Within Boltzmann equation in r2SCAN, As1 Ca1 O6 P1 [P-6c2, hexagonal] (temperature: 300) is found to have a BTE-calculated mean phonon thermal conductivity κph at 300 K using the r²SCAN functional of 20.43 W m-1 K-1, a lattice thermal conductivity along the least conductive direction at 300 K (r2SCAN) of 9.40 W m-1 K-1, a κL anisotropy (max/min) at 300 K from the r²SCAN phonon BTE of 2.75, an average phonon broadening relative to mode frequency at 300 K from the BTE with the r2SCAN functional of 0.79 % and a wave-like tunneling fraction of the lattice thermal conductivity at 300 K from the Boltzmann transport equation with r2SCAN of 1.53 %.
Al14 Ge2 La6 Sb19 Sn18 [P-3m1, trigonal] was studied in DFT-PBEsol, where its atomic volume equals 31.3 Å³ per atom.
Within hybrid DFT (HSE06), Cs1 In1 Sb4 [Fdd2, orthorhombic] is found to have a calculated band-gap energy of 0.78 eV.
Within DFT (r2SCAN), NaAgSnS3 [Cc] is found to have an E_form of -0.64 eV per atom.
lithium metaborate [R-3c, rhombohedral] was studied in HSE06, on the structure from r2SCAN, of the electrons alone, at long wavelengths, where its birefringence Δn calculated with HSE06 equals 0.116 and its refractive index n (HSE06) equals 1.598.
Co4 Cu1 Ni3 [P-6m2, hexagonal] was studied in DFT (r2SCAN), where its E_form equals 0.05 eV per atom.
Within Boltzmann equation in PET-MAD, on a structure that the potential relaxed and DFT didn't, rhombohedral LaAlO3 [R-3c] (temperature: 600) is found to have a direction-averaged lattice thermal conductivity at 600 K from the phonon BTE with a machine-learning interatomic potential of 6.42 W m-1 K-1, a MLIP-BTE lattice thermal conductivity κL in the best-conducting direction at 600 K of 6.90 W m-1 K-1, a lattice thermal conductivity along the least conductive direction at 600 K (BTE, machine-learned potential) of 6.18 W m-1 K-1, a MLIP-based Boltzmann-transport lattice thermal conductivity anisotropy (highest/lowest direction) at 600 K of 1.12, an isotopically pure mean κL at 600 K (MLIP, BTE) of 6.43 W m-1 K-1 and a MLIP-BTE average phonon linewidth normalized by frequency at 600 K of 4.60 %.
Within B3LYP, of the electrons alone, at long wavelengths, Ti3SnO8 [C2/m] is found to have a birefringence of 0.372 and a n of 1.997.